DFT results

Compound  Space group  Case  Theory  Result
Ag2ZnGeS2Se2  Fmm2  -  GGA-PBEsol  heat of formation -0.31 eV per atom
RuAgCo  Pmm2  with the lattice vectors of RuIrCo  GGA-PBEsol  reflectance R at λ = 589 nm 71.49 %; refractive index at 589 nm 3.156; k (589 nm) 5.197; refractive index at 193 nm 0.993; k (193 nm) 2.002